{"formula": "amorphous In-Ga-O with In:Ga = 1:2", "case": "O atom (bonded to 2 In and 1 Ga at 1.86 to 2.21 Å), quenched, defect-free, sample ID 2", "xc": "r2SCAN with semicore states", "remark": "such values missed their lab check; a learned potential made the glass; the sign means little, as η is near 1", "¹⁷O NMR quadrupolar coupling parameter C_Q [MHz]": 5.94}
{"formula": "amorphous InGaZnO4", "case": "O atom (bonded to 2 In, 1 Ga and 1 Zn; 2.54 Å from the defect) at an O vacancy (charge +2; the missing O was bonded to 2 In, 1 Ga and 1 Zn; nearest metals Ga at 2.2 Å, Zn at 2.4 Å, In at 2.4 Å, In at 3.0 Å and Zn at 3.4 Å)", "xc": "HSE06 on r2SCAN geometries", "remark": "such values missed their lab check; a learned potential made the glass", "¹⁷O NMR quadrupolar coupling parameter C_Q [MHz]": 1.65}
{"formula": "amorphous In-Ga-Zn oxide (In:Ga:Zn = 1:2:1)", "case": "O atom (neighbours Ga at 1.84 Å (which has 4 O), Ga at 1.86 Å (4 O), Zn at 1.89 Å (4 O); 2.48 Å from the defect) at an O vacancy (charge +2; the missing O was bonded to 3 Ga; nearest metals Ga at 2.5 Å, Ga at 2.7 Å, Ga at 3.3 Å, Zn at 3.3 Å and Zn at 3.4 Å)", "xc": "LAK on r2SCAN geometries", "remark": "such values missed their lab check; a learned potential made the glass; includes a lasting rearrangement of the glass", "¹⁷O NMR quadrupolar coupling parameter C_Q [MHz]": 5.11, "EFG asymmetry parameter η": 0.32}
{"formula": "amorphous In-Ga-Zn-O (In:Ga:Zn = 5:1:3)", "case": "O atom (bonded to 4 In at 2.11 to 2.27 Å), quenched, defect-free, sample ID 2", "xc": "HSE06 on r2SCAN geometries", "remark": "such values missed their lab check; a learned potential made the glass", "¹⁷O NMR quadrupolar coupling parameter C_Q [MHz]": 0.85}
{"formula": "amorphous In-Zn-O with In:Zn = 1:1", "case": "O atom (bonded to 2 In and 1 Zn; 3.42 Å from the defect) at interstitial H (charge +1; as a hydroxyl; nearest metals Zn at 2.5 Å, Zn at 2.6 Å, Zn at 2.6 Å, Zn at 2.7 Å and Zn at 2.7 Å)", "xc": "DFT (r2SCAN)", "remark": "such values missed their lab check; a learned potential made the glass; the structure isn't a minimum in HSE06; includes a lasting rearrangement of the glass", "¹⁷O NMR quadrupolar coupling parameter C_Q [MHz]": 4.37, "EFG asymmetry parameter η": 0.66}
{"formula": "amorphous In-Ga-Zn-O (In:Ga:Zn = 2:1:1)", "case": "O atom (bonded to 2 In and 1 Ga; 2.74 Å from the defect) at an O vacancy (charge 0; the missing O was bonded to 2 Ga and 1 Zn; nearest metals Zn at 1.5 Å, Ga at 1.6 Å, Ga at 2.3 Å, Ga at 2.5 Å and Ga at 3.4 Å)", "xc": "HSE06 on r2SCAN geometries", "remark": "such values missed their lab check; a learned potential made the glass", "¹⁷O NMR quadrupolar coupling parameter C_Q [MHz]": 3.79}
{"formula": "amorphous Ga-Zn-O with Ga:Zn = 1:1", "case": "O atom (bonded to 3 Ga; 2.38 Å from the defect) (the lower in coupling of 2 such) at interstitial H (charge -1; as a hydroxyl; nearest metals Ga at 2.4 Å, Zn at 2.4 Å, Ga at 2.7 Å, Ga at 2.8 Å and Ga at 2.8 Å)", "xc": "HSE06 on r2SCAN geometries", "remark": "such values missed their lab check; a learned potential made the glass; metals trap two of the electrons, and in HSE06 such forms are almost never as stable as charge +1; includes a lasting rearrangement of the glass", "¹⁷O NMR quadrupolar coupling parameter C_Q [MHz]": 4.84}
{"formula": "amorphous In-Ga-Zn oxide (In:Ga:Zn = 3:1:2)", "case": "O atom (bonded to 3 In and 1 Zn at 1.90 to 2.35 Å), defect-free, quenched sample 3", "xc": "HSE06 on r2SCAN geometries", "remark": "such values missed their lab check; a learned potential made the glass", "¹⁷O NMR quadrupolar coupling parameter C_Q [MHz]": 1.96}
{"formula": "amorphous Ga2O3", "case": "O atom (bonded to 3 Ga; 3.75 Å from the defect) at interstitial H (charge -1; as H on metal; nearest metals Ga at 1.6 Å, Ga at 2.1 Å, Ga at 2.8 Å, Ga at 2.8 Å and Ga at 3.5 Å)", "xc": "DFT (r2SCAN)", "remark": "such values missed their lab check; a learned potential made the glass; usually not the lowest form at this charge", "¹⁷O NMR quadrupolar coupling parameter C_Q [MHz]": 5.80, "EFG asymmetry parameter η": 0.35}
{"formula": "amorphous In-Ga-Zn-O (In:Ga:Zn = 2:1:2)", "case": "O atom (bonded to 2 In and 2 Zn; 3.01 Å from the defect) at an O vacancy holding one H (charge -1; as H on metal; the missing O was bonded to 1 In, 1 Ga and 1 Zn; nearest metals Ga at 1.8 Å, Zn at 2.0 Å, In at 2.5 Å, Zn at 3.0 Å and Zn at 3.3 Å)", "xc": "DFT (r2SCAN)", "remark": "such values missed their lab check; a learned potential made the glass; it may ionize in a larger cell; metals trap two of the electrons, and in HSE06 such forms are almost never as stable as charge +1; includes a lasting rearrangement of the glass; the sign means little, as η is near 1", "¹⁷O NMR quadrupolar coupling parameter C_Q [MHz]": 1.53, "EFG asymmetry parameter η": 0.93}
{"formula": "amorphous In-Ga-Zn-O (In:Ga:Zn = 1:3:2)", "case": "O atom (bonded to 1 In and 2 Ga; to 2 In and 2 Ga without the defect; 2.80 Å from the defect) at interstitial H (charge -1; as H on metal; nearest metals In at 1.7 Å, Zn at 1.9 Å, Ga at 2.3 Å, Ga at 2.9 Å and In at 3.3 Å)", "xc": "DFT (r2SCAN)", "remark": "such values missed their lab check; a learned potential made the glass; usually not the lowest form at this charge", "¹⁷O NMR quadrupolar coupling parameter C_Q [MHz]": 5.52, "EFG asymmetry parameter η": 0.39}
{"formula": "amorphous In-Ga-Zn-O (In:Ga:Zn = 4:2:3)", "case": "O atom (bonded to 3 In; 3.46 Å from the defect) at interstitial H (charge +1; as a hydroxyl; nearest metals Zn at 2.3 Å, Zn at 2.4 Å, In at 2.7 Å, In at 2.8 Å and Ga at 2.9 Å)", "xc": "LAK on r2SCAN geometries", "remark": "such values missed their lab check; a learned potential made the glass; the structure isn't a minimum in HSE06; includes a lasting rearrangement of the glass", "¹⁷O NMR quadrupolar coupling parameter C_Q [MHz]": 5.97}
{"formula": "amorphous In-Ga-Zn-O (In:Ga:Zn = 3:1:1)", "case": "O atom (bonded to 2 In, 1 Ga and 1 Zn at 1.92 to 2.21 Å), quenched, defect-free, sample ID 2", "xc": "LAK on r2SCAN geometries", "remark": "such values missed their lab check; a learned potential made the glass", "¹⁷O NMR quadrupolar coupling parameter C_Q [MHz]": -2.18}
{"formula": "amorphous In-Ga-Zn-O (In:Ga:Zn = 1:1:4)", "case": "O atom (bonded to 1 In and 2 Zn; 3.82 Å from the defect) at interstitial H (charge -1; as H on metal; nearest metals Zn at 1.7 Å, In at 2.0 Å, Zn at 2.4 Å, Zn at 3.1 Å and Ga at 3.3 Å)", "xc": "DFT (r2SCAN)", "remark": "such values missed their lab check; a learned potential made the glass; usually not the lowest form at this charge", "¹⁷O NMR quadrupolar coupling parameter C_Q [MHz]": 4.42, "EFG asymmetry parameter η": 0.57}
{"formula": "amorphous In-Ga-Zn-O (In:Ga:Zn = 2:2:1)", "case": "O atom (bonded to 3 Ga; 2.38 Å from the defect) at interstitial H (charge +1; as a hydroxyl; nearest metals Ga at 2.3 Å, Zn at 2.6 Å, Ga at 2.9 Å, In at 3.1 Å and Ga at 3.2 Å)", "xc": "DFT (r2SCAN)", "remark": "such values missed their lab check; a learned potential made the glass; includes a lasting rearrangement of the glass", "¹⁷O NMR quadrupolar coupling parameter C_Q [MHz]": 4.49, "EFG asymmetry parameter η": 0.08}
{"formula": "amorphous In-Ga oxide (In:Ga = 1:1)", "case": "O atom (bonded to 2 In and 1 Ga at 1.84 to 2.18 Å) (the lower in coupling of 2 such), defect-free, quenched sample 3", "xc": "r2SCAN with semicore states", "remark": "such values missed their lab check; a learned potential made the glass", "¹⁷O NMR quadrupolar coupling parameter C_Q [MHz]": 4.61}
{"formula": "amorphous-phase In2O3", "case": "O atom (bonded to 3 In; 3.00 Å from the defect) at an O vacancy (charge 0; the missing O was bonded to 4 In; nearest metals In at 2.0 Å, In at 2.0 Å, In at 2.4 Å, In at 2.7 Å and In at 4.0 Å)", "xc": "HSE06 on r2SCAN geometries", "remark": "such values missed their lab check; a learned potential made the glass; it may ionize in a larger cell", "¹⁷O NMR quadrupolar coupling parameter C_Q [MHz]": 6.40}
{"formula": "amorphous In-Ga-O with In:Ga = 1:5", "case": "O atom (bonded to 1 In and 2 Ga at 1.88 to 2.13 Å) (the lower in coupling of 2 such), quenched, defect-free, sample ID 2", "xc": "DFT (r2SCAN)", "remark": "such values missed their lab check; a learned potential made the glass", "¹⁷O NMR quadrupolar coupling parameter C_Q [MHz]": 5.27, "EFG asymmetry parameter η": 0.38}
{"formula": "amorphous In-Ga-Zn-O (In:Ga:Zn = 1:1:2)", "case": "O atom (bonded to 1 In, 1 Ga and 1 Zn; 3.19 Å from the defect) at an O vacancy holding one H (charge -1; as H on metal; the missing O was bonded to 1 In and 2 Zn; nearest metals Zn at 1.6 Å, Zn at 1.9 Å, In at 2.0 Å, Zn at 3.0 Å and Zn at 3.1 Å)", "xc": "LAK on r2SCAN geometries", "remark": "such values missed their lab check; a learned potential made the glass; it may ionize in a larger cell; metals trap two of the electrons, and in HSE06 such forms are almost never as stable as charge +1", "¹⁷O NMR quadrupolar coupling parameter C_Q [MHz]": 4.09}